DFT results

Sc on C's site in C (Fd-3m) (charge 0, spin 1/2, about Cs symmetry) was studied in DD-PBE0 on HSE06 geometries, where its total carbon spin population equals 0.88 electrons and its total scandium spin population equals 0.12 electrons.